DFT results

compound  space group  method  remark  heat of formation [eV/atom]
Mo₂IrPt₅  Amm2  LDA  doubtful: it includes the strain energy of another functional's geometry  -0.24